Simulation summary

Compound, Space group, Case, Theory, Remark, Result
HfTaSi, Fmmm, -, hybrid DFT (HSE06), -, calculated band gap 0.00 eV
RaLi2GeSe4, I-42m, "biaxial ε_∥ = +0.8%, (001) plane", DFT (r2SCAN), -, lowest Γ-point phonon frequency excluding acoustic modes (imaginary reported as negative) 56.18 cm^-1
Sr2NiI6, C2/m, -, r2SCAN+rVV10, -, E_f -1.61 eV per atom
TaLi7O6, R3, +2.4% axial strain along [0001] at fixed cross-section, r2SCAN+D3(BJ)-ATM, -, direction-averaged optical dielectric constant 3.231; mean long-wavelength refractive index 1.798; signed birefringence (n_ε − n_ω) 0.054
ScSr2O3H, I4mm, in the Sr2AlO3H lattice, r2SCAN+D3(BJ), -, direction-averaged optical dielectric constant 3.918; mean long-wavelength refractive index 1.979; signed birefringence (n_ε − n_ω) -0.032
Cs3FI2, P-3m1, -, DD-r2SCANH, -, calculated band gap 6.35 eV
Zn2Ga3AlO8, R-3m, +1.5% biaxial strain in the (0001) plane, DFT (PBEsol), -, strain energy per atom 5.425 meV per atom; mean in-plane stress σ_∥ (positive = tensile) 5.599 GPa
L12 Ru3Nb, -, "biaxial ε_∥ = -2.4%, (111) plane", PET-OMat-S (machine-learned potential), without LO-TO splitting, top zone-centre optical mode 231 cm^-1
SrCuO2, P4/mmm, on the lattice of CaCuO2, DFT (r2SCAN), -, N(E) within ~0.2 eV of E_F 0.169 states/eV per atom; average band velocity magnitude at E_F 6.941 10⁵ m/s; largest local spin magnetic moment μ_spin 0.000 μ_B
potassium tetrafluoroaurate (KAuF4), I4/mcm, -, DD-RSH-CAM, -, calculated band gap 9.14 eV
Sc2LuF9, R-3, -, DFT (PBEsol), -, low-frequency dielectric constant 35.1
Na2CsP, R-3m, -, hybrid DFT (HSE06), -, calculated band gap 0.82 eV
Au3PdScHf, Imm2, -, HISS, -, calculated band gap 0.00 eV
Ti3Cu, Pm-3n, -, DFT (PBEsol), -, incompressibility 133 GPa
GaInLi2Te4, I-42m, -, MACE-MPA-0 (machine-learned potential), -, lowest Γ-point phonon frequency excluding acoustic modes (imaginary reported as negative) 49.34 cm^-1
Rb2SCl6, Fm-3m, +1% axial strain along [111] at fixed cross-section, TASK, -, calculated band gap 2.69 eV